Calculated properties

Task: estimate the DFT-r2SCAN result for tetragonal Ni2Sc2Ge (space group I4/mmm).
Answer: ΔH_f -0.33 eV/atom